Compound & Space group & Method & Calculated band gap [eV] \\
\hline
rhombohedral Be1 Sb2 & R-3m & HSE06 with spin-orbit coupling & 0.00 \\
monoclinic Ca2 O5 Sc2 & C2/m & r2SCAN & 3.38 \\
orthorhombic zinc titanium nitride & Pmc21 & DD-r²SCANH with spin-orbit coupling & 3.17 \\
CuMgGe3N5 & P21 & r2SCAN & 0.16 \\
monoclinic Ir1 Mn1 O6 Ti1 & Pc & r²SCAN+U & 0.00 \\
triclinic Ca3 Ge1 Li5 N5 & P1 & r2SCAN & 2.24 \\
orthorhombic silicon tetraboride & Cmc21 & r²SCAN+rVV10 & 0.31 \\
cubic Li3 Rb1 S4 Ti1 & P-43m & QSGW & 5.50 \\